Simulation summary

Within DFT-LDA, MnP-type PtGe (Pnma, No. 62) (+2.25% shear strain between [001] and [010]) is found to have an electronic DOS in a window of about ±0.2 eV centered on the Fermi energy of 0.251 states/eV per atom, an E_strained − E_unstrained of 1.990 meV/atom and a shear stress of 1.757 GPa.

Within r²SCAN, WCo3PtNi3 (P-4m2) (+1% uniaxial strain along [110]) is found to have an electronic DOS in a window of about ±0.2 eV centered on the Fermi energy of 0.759 states/eV per atom, a near-E_F spin polarization of -22.96 %, a largest atomic spin magnetic moment of 1.702 Bohr magnetons, an E_strained − E_unstrained of 0.735 meV/atom and a uniaxial normal stress (compression negative) of 2.248 GPa.

ordered CdSe0.5Te0.5 (C2/m, No. 12) was studied in DFT-LDA, where its electronic DOS in a window of about ±0.2 eV centered on the Fermi energy equals 0.261 states/eV per atom.

YGa2AlN4 (I-4m2, No. 119) (on the lattice of YSc2AlN4) was studied in r²SCAN (remark: doubtful), where its electronic DOS in a window of about ±0.2 eV centered on the Fermi energy equals 0.019 states/eV per atom.

Within GGA-PBE, NiAgCu4Al2 (R3m) (+1.6% uniaxial strain along [11-20], other dimensions held) is found to have an electronic DOS in a window of about ±0.2 eV centered on the Fermi energy of 0.318 states/eV per atom, an E_strained − E_unstrained of 2.532 meV/atom and a uniaxial normal stress (compression negative) of 3.706 GPa.

MgPd (Pm-3m) (on the lattice of MgAu) was studied in revPBE (remark: doubtful), where its electronic DOS in a window of about ±0.2 eV centered on the Fermi energy equals 0.425 states/eV per atom and its mean Fermi velocity ⟨v_F⟩ equals 6.677 10⁵ m/s.

Within GGA-PBEsol, HfTaNbN3 (Imm2, No. 44) (at 8 GPa) is found to have an electronic DOS in a window of about ±0.2 eV centered on the Fermi energy of 0.329 states/eV per atom.

Within GGA-PBE, WVS2Se2 (P3m1, No. 156) (on the lattice of WMoS2Se2) is found to have an electronic DOS in a window of about ±0.2 eV centered on the Fermi energy of 0.235 states/eV per atom, a near-E_F spin polarization of -39.91 % and a largest atomic spin magnetic moment of 1.026 Bohr magnetons.

Within revPBE, Sn2Si3C4Ge (R3m, No. 160) is found to have an electronic DOS in a window of about ±0.2 eV centered on the Fermi energy of 0.101 states/eV per atom.

Be (P63/mmc, No. 194) was studied in GGA-PBE, where its electronic DOS in a window of about ±0.2 eV centered on the Fermi energy equals 0.061 states/eV per atom, its direction-averaged ω_p equals 5.699 eV, its bare in-plane plasma frequency ω_p,ab equals 6.098 eV, its unscreened plasma frequency along c equals 4.801 eV, its (ρλ)_avg over directions equals 19.19 10⁻¹⁶ Ω m² and its basal-plane ρλ equals 17.17 10⁻¹⁶ Ω m².

Within r2SCAN+rVV10, CdGe2SiTe5 (P3m1) is found to have an electronic DOS in a window of about ±0.2 eV centered on the Fermi energy of 0.547 states/eV per atom.

ordered Si0.5Ge0.25Sn0.25 (P3m1, No. 156) (-1.5% biaxial strain in the (0001) plane) was studied in DFT-LDA, where its electronic DOS in a window of about ±0.2 eV centered on the Fermi energy equals 0.205 states/eV per atom, its E_strained − E_unstrained equals 4.586 meV/atom and its ⟨σ_∥⟩ (tension positive) equals -2.034 GPa.